Computed values

| crystal | system | functional | remark | filled KS defect level referenced to the conduction-band minimum, charge -1 [eV] |
|---|---|---|---|---|
| V_O containing one H in amorphous In_1Ga_1Zn_4O_x | average of 3 sites, each surrounded by 1 Ga + 2 Zn | HSE06 hybrid DFT | a learned potential made the glass; not checked against measurements; leaves out levels buried in the valence band; some of its traps are shallow in r2SCAN, and may ionise in a larger cell | -0.80 |